Computed values

an N vacancy near the interface of pseudomorphic Al0.5Ga0.5N on GaN(0001) (3.5 Å into the Al0.5Ga0.5N from interface 1, the Ga face, (0001), of GaN against Al0.5Ga0.5N, at a site bonded to 2 Al + 2 Ga) was studied in hybrid DFT (HSE06) (remark: one site in one model; one charge is only metastable; this method missed its lab check), where its vertical level above valence band of GaN (charge +1 to 0) equals 3.94 eV, its relaxation energy after the vertical transition (charge +1 to 0) equals 0.62 eV, its vertical level above valence band of GaN (charge 0 to +1) equals 2.57 eV, its relaxation energy after the vertical transition (charge 0 to +1) equals 0.75 eV and its mass-weighted displacement ΔQ between the charge states (+1/0) equals 2.4 amu^½ Å.
a near-interface Ga vacancy, SiO₂ on (11̄00) GaN (6.3 Å from the interface 1 plane, in GaN, coordinated to 4 N) was studied in hybrid DFT (HSE06) (remark: one site in one model; this method missed its lab check), where its vertical level above valence band of GaN (charge -2 to -3) equals 3.05 eV, its relaxation energy after the vertical transition (charge -2 to -3) equals 0.70 eV, its vertical level above valence band of GaN (charge -3 to -2) equals 1.76 eV, its relaxation energy after the vertical transition (charge -3 to -2) equals 0.59 eV and its mass-weighted displacement ΔQ between the charge states (-2/-3) equals 1.9 amu^½ Å.